Simulation summary

Formula  Space group  Case  Functional  Remark  Surface energy γ [J m⁻²]
Mo₃Ag  Cmmm  (010) surface, 8.7 Å thick film  r²SCAN+rVV10  -  2.55
RuIr  P6̄m2  (112̄0) surface, 6.8 Å thick film  HSE  doubtful: it includes the strain energy of another functional's geometry  3.58
Ir3Co  R-3m  (11-20) surface, 6.7 Å film  HSE  doubtful: it includes the strain energy of another functional's geometry  2.84
LuCo₂Ge₂  I4/mmm  (100) surface, 5.8 Å thick film  vdW-DF-cx  doubtful: it includes the strain energy of another functional's geometry  2.24
Ba₃Sr₃Ca  P6₃/m  (0001) surface, 3.4 Å thick film  PET-OMat-S (machine-learned potential)  -  0.34
PdFeTe2  P-3m1  (11-20) surface, 8.0 Å film  PET-OMat-S (machine-learned potential)  -  0.24
BaSc₂S₃  P3̄m1  (112̄0) surface, 9.5 Å thick film  vdW-DF3-opt2  doubtful: it includes the strain energy of another functional's geometry  0.96
CaLa₂ZrO₆  R3̄  (101̄0) surface, 3.4 Å thick film  HSE  -  0.83
Ta3Mo  Imma  (110) surface, 7.9 Å film  EAM (force field)  -  2.43
ordered AgCl₀.₅Br₀.₅  Fmm2  (010) surface, 5.9 Å thick film  HSEsol  doubtful: it includes the strain energy of another functional's geometry  0.14
ZrPo  P63/mmc  (10-10) surface, 9.8 Å film  HSE  doubtful: it includes the strain energy of another functional's geometry  0.58
La5IrGa2  Pbam  (100) surface, 7.9 Å film  HSE12s  doubtful: it includes the strain energy of another functional's geometry  0.70
MgYRh  P6̄2m  (101̄0) surface, 12.5 Å thick film  PET-OMAD-S (machine-learned potential)  -  1.20
ordered ZnS₀.₄Se₀.₂Te₀.₄  I4̄m2  (100) surface, 4.0 Å thick film  r²SCAN  -  0.31
Sr2CoOsO6  I4/m  (100) surface, 5.5 Å film  r²SCAN+rVV10  doubtful: it includes the strain energy of another functional's geometry  1.38
iridium  P6₃/mmc  (0001) surface, 15.5 Å thick film  HSE  doubtful: it includes the strain energy of another functional's geometry  2.91
Sc₄BBrCl₄  C2/m  (010) surface, 7.1 Å thick film  vdW-DF3-opt2  doubtful: it includes the strain energy of another functional's geometry  1.07
MgRuAs  P-62m  (10-10) surface, 5.8 Å film  LDA  doubtful: it includes the strain energy of another functional's geometry  1.67
ordered In₀.₅Ga₀.₅Te  I4/mcm  (101) surface, 13.0 Å thick film  vdW-DF-cx  doubtful: it includes the strain energy of another functional's geometry  0.53
VRh  P4/mmm  (110) surface, 9.5 Å thick film  r²SCAN  -  2.75
Co3PtNi3  P63/m  (0001) surface, 10.2 Å film  HSEsol  doubtful: it includes the strain energy of another functional's geometry  1.65
SnAs  P63/mmc  (10-10) surface, 13.7 Å film  GGA-PBEsol  -  0.55
Au₃Ag₂In  P6̄m2  (112̄0) surface, 5.9 Å thick film  r²SCAN  doubtful: the cells may differ in a second way, such as a distortion that only some of them made, so their differences needn't come from the stated change  0.73
Zn₆S₅Se  P31m  (101̄0) surface, 17.2 Å thick film  Stillinger-Weber (force field)  -  1.16